DFT results

Compound & Case & Functional & Remark & Shortest Co-C bond distance [Å] & Co-C bond length (max) [Å] & Length of the Co-Ti bond to the substrate [Å] & z − z(top heavy atom of the adsorbate-free surface) [Å] \\
\hline
bare TiN (100) substrate & Co atom (in C6H5CoO; bonded to 6 C, and to Ti of the surface) of the adsorbed product of the step CoCp(CO)2 → Co(C5H5)(CO)* + CO*, adsorbed at an areal density of 0.86/nm² & r2SCAN+rVV10 & the product may have lower forms & 1.65 & 2.12 & 2.37 & 2.6 \\